r2SCAN+rVV10 run on Sr3Mg2Li2As4 (space group P-3m1) finished: calculated bandgap = 1.45 eV